Calculated properties

When the reaction C6H11O* + H2O → C6H12O + OH* at a full inhibitor layer of 3-hexyne (bound by hexyne + H* → C6H11*; 2.5 per nm²) on amorphous HfO2 with 6.7 OH per nm² (1.19 nm² cell, gas at 10 Pa) is calculated with transition-state theory on optB88-vdW//r²SCAN+rVV10 (remark: r2SCAN+rVV10 missed its lab check on layers' densities and losses; one patch of a glass that a learned potential made), the Arrhenius activation energy of the reaction from the adsorbed state (250 °C) is 0.78 eV, the log10 of the rate constant of the reaction from the adsorbed state in s⁻¹ (250 °C) is 5.2, the log10 of the reverse rate constant in s⁻¹ (250 °C) is 12.7, the Arrhenius activation energy of desorption of the gaseous product (250 °C) is 0.76 eV, the log10 of the rate constant of desorption of the gaseous product in s⁻¹ (250 °C) is 11.0 and the log10 of the reaction probability per collision (250 °C) is -4.7.
We ran rev-vdW-DF2 on an adsorbed acac layer on Al/Co-terminated CoAl(110) (1.6 nm² cell, acac: acetylacetonate) and found that its work function (1.3 per nm²) is 4.17 eV, its mean Bader charge per adsorbate (1.3 per nm²) is -1.85 e, its work function (3.1 per nm²) is 3.30 eV, its mean Bader charge per adsorbate (3.1 per nm²) is -1.91 e, its work function (4.4 per nm²) is 2.57 eV and its mean Bader charge per adsorbate (4.4 per nm²) is -1.19 e.
When substitutional Y on the Si site in 4H-silicon carbide (Wyckoff 2a site, 4-fold coordinated by C, mean neighbour distance 1.88 Å) is calculated with HSE06 (remark: the host's gap may be too narrow; not checked against measurements), the transition level above valence band (+1/0) is 0.17 eV, the transition level below conduction band (+1/0) is 2.96 eV, the transition level above valence band (0/-1) is 0.79 eV and the transition level below conduction band (0/-1) is 2.34 eV.
We ran ωB97M-V//ωB97X-D3(BJ) on the gas-phase dissociation AlH2(NEtMe)⁺ → AlH(NEtMe) + H⁺ (remark: not checked against measurements) and found that its dissociation energy at 0 K is 9.21 eV.
When Ti-substituted ZnO in the rocksalt structure (cation-site occupancy: 2.08% Ti, 2.08% compensating vacancies) (zero stress, one Zn46TiO48 special quasirandom structure (SQS)) is calculated with r2SCAN (remark: not checked against measurements), the lattice constant a is 4.267 Å.
We ran r²SCAN on r²SCAN+rVV10 geometries on a Cl atom (in Cl5Si2; bonded to Si; one of 4 alike) of reacted Si2Cl6 (split into Cl5Si2 (on O and Zn) and Cl (on Ga)) on bare amorphous InGaZnO4 (coverage 0.86 per nm²) (remark: one small patch, and a learned potential made the glass; other products may be lower) and found that its Bader charge of Cl (ground state) is -0.75 e, its Bader charge of Cl (with the core hole, counting its charge) is 0.00 e, its adsorbate's gain of Bader electrons with the core hole (which overstates the charge transfer) is 0.13 and its range of the initial-state Cl 2p3/2 shifts over the like atoms (highest less lowest) is 0.45 eV.
We ran r2SCAN on an O atom (bonded to 2 Ga and 1 Zn; 3.21 Å from the defect) at an O vacancy holding one H (charge -1; as H on metal; the missing O was bonded to 2 Ga and 1 Zn; nearest metals Ga at 1.7 Å, Zn at 1.8 Å, Ga at 2.5 Å, Zn at 3.1 Å and Zn at 3.3 Å) in a-GaZnO (Ga:Zn = 1:5) (remark: such values missed their lab check; a learned potential made the glass; metals trap two of the electrons, and in HSE06 such forms are almost never as stable as charge +1) and found that its quadrupole coupling C_Q of ¹⁷O is 5.44 MHz and its field-gradient asymmetry η is 0.39.
When V_O + 2 H near the a-HfO2/a-In2O3 interface (z = 2.4 Å into amorphous In2O3, with z = 0 at interface 1) is calculated with r2SCAN (remark: one site in one model; the passivant doesn't stay bonded at the defect; this method missed its lab check), the O-H bond length (charge state +4) is 0.988 Å, the harmonic O-H stretch wavenumber (charge state +4) is 3271 cm-1, the anharmonic O-H stretch wavenumber (charge state +4) is 2950 cm-1, the harmonic O-D stretch wavenumber (charge state +4) is 2381 cm-1 and the anharmonic O-D stretch wavenumber (charge state +4) is 2214 cm-1.
We ran DD-PBE0 on HSE06 geometries on substitutional Y on the Si site in beta-silicon nitride (spin-1/2 center with charge -2, near-Cs symmetry) (remark: this charge is never the stable one) and found that its net spin on all the N atoms is 0.32 electrons, its net spin on all the Si atoms is 0.45 electrons and its net spin on all the Y atoms is 0.24 electrons.
We ran rev-vdW-DF2 on the reaction Ru(PhEt)(chd)* → Ru(PhEt)* + chd* on Ru(0001) precovered with 7.5 NH per nm² (1.59 nm² cell, PhEt: ethylbenzene, chd: 1,3-cyclohexadiene) (remark: DFT didn't follow the whole path) and found that its Ru-C distance in the transition state (breaking bond) is 2.49 Å, its magnitude of the transition state's imaginary frequency (rigid slab) is 69 cm-1, its net Bader charge on the adsorbate in the transition state is 0.52 e and its zero-point correction to the forward barrier is -0.08 eV.
We ran PBE0-D3(BJ)//ωB97X-D3(BJ) on the gas-phase addition pathway from MoO2I2 + H2O to MoO(OH)2I2 (remark: not checked against measurements) and found that its activation enthalpy at 298 K (from separated reactants, singlet path) is 66.5 kJ/mol.
When a single gas-phase pair of neutral Ge and La atoms (pair energy minus the sum of the isolated-atom energies, lowest state found) is calculated with scalar-relativistic CCSD(T) (remark: not checked against measurements), the interaction energy (1 Å apart) is 203.8 eV, the interaction energy (1.1 Å apart) is 135.9 eV, the interaction energy (1.2 Å apart) is 91.92 eV, the interaction energy (1.3 Å apart) is 62.12 eV, the interaction energy (1.4 Å apart) is 41.59 eV and the interaction energy (1.8 Å apart) is 6.340 eV.
We ran r²SCAN+rVV10 on a free-standing (110) film of 4 cation layers cut from rutile (P42/mnm) TiO2 (2×1 cell, with 2 H2O taken up on each face per 38 Å² cell) (remark: not checked against measurements) and found that its mean bond length in cation layer 1 (counted from the surface, mean of both faces) is 1.939 Å and its mean bond length in cation layer 2 (counted from the surface, mean of both faces) is 1.946 Å.
When CH2CH adsorbed on IrAl(110) exposing both Al and Ir atoms is calculated with optB88-vdW//rev-vdW-DF2 (remark: the same calculation in rev-vdW-DF2 missed its lab check), the formation energy (against CH4(g) and H2(g)) is 1.79 eV.
When TiBr4(ads) → TiBr3(ads) + Br(ads) on Al-terminated γ-TiAl(110) is calculated with rev-vdW-DF2 (remark: this method missed its lab check), the activation barrier from the adsorbed reactant is 0.38 eV and the energy of the transition state relative to the gas-phase reactant is -2.01 eV.
We ran dielectric-dependent range-separated hybrid r²SCAN on W_ad on the S-terminated surface of free-standing monolayer WSSe (Janus 2H) (remark: the same atoms are lower as another defect; such values missed their lab check) and found that its transition level above valence band (+2/+1) is -0.15 eV, its transition level below conduction band (+2/+1) is 2.92 eV, its transition level relative to the vacuum level (+2/+1) is -6.27 eV, its transition level above valence band (+1/0) is 0.91 eV, its transition level below conduction band (+1/0) is 1.86 eV and its transition level relative to the vacuum level (+1/0) is -5.21 eV.
We ran CCSD(T)//ωB97X-D3(BJ) on the gas-phase dissociative ionization e⁻ + SeH(tBu) → SeH⁺ + tBu + 2 e⁻ (remark: not checked against measurements) and found that its thermochemical threshold energy at 0 K is 12.33 eV.
When the unimolecular decomposition of AlCl3(C2H4)(g) to AlCl2(C2H4)(g) and Cl(g) is calculated with PBE0-D3(BJ)//ωB97X-D3(BJ) (remark: not checked against measurements), the bond dissociation energy at 0 K is 4.24 eV.
We ran r²SCAN+rVV10 on SF6 on an isolated monolayer of WSe2 (molecular adsorption, coverage 0.66 nm⁻²) (remark: not checked against measurements) and found that its adsorption energy (negative if bound) is -0.22 eV.
We ran r²SCAN+rVV10 on the reaction Si-H* + AsH3 → Si-AsH2* + H2 on Si(100)-(2×1), with one H on each dimer atom (1.18 nm² cell) (remark: not checked against measurements) and found that its reaction energy (from the separated reactants to the adsorbed products) is -0.42 eV, its reaction energy (from the separated reactants to the separated products) is -0.41 eV and its desorption energy of the gaseous product is 0.02 eV.
We ran ωB97M-V/SMD//B3LYP-D4 on the second transition state of Si-O bond breaking during aqueous etching of SiO2 with HF (modeled by the Si(OSiH3)3-OH cluster) (3 further explicit waters, etchant at 1 mol/L, associative path; at this point: 2 H transfers) and found that its Si-O Wiberg bond order (bond to the leaving group) is 0.52, its intrinsic atomic orbital charge on the central Si is 1.89 e and its intrinsic atomic orbital charge on the leaving O is -0.83 e.
When the reaction CH3NCCH* → CH3N* + CHC* on Al-terminated RuAl(100) is calculated with optB88-vdW//rev-vdW-DF2 (remark: not checked against measurements), the reaction energy (each species adsorbed separately) is 0.56 eV.
We ran HSE06 on an interstitial B atom in zinc blende SiGe (ordered alloy, total magnetic moment 0 μB for q = +1 and 1 μB for q = 0, metastable configuration for q = +1) (remark: one charge is never the lowest (negative U); from an extrapolated curve; such barriers missed their lab check, and real ones can be far lower) and found that its classical capture barrier from the configuration-coordinate curves (hole capture at charge 0) is 0.12 eV.
When the gas-phase dissociative electron attachment e⁻ + IrH2 → IrH⁻ + H is calculated with PBE0-D3(BJ)//ωB97X-D3(BJ) (remark: not checked against measurements), the thermochemical threshold energy at 0 K is 1.80 eV.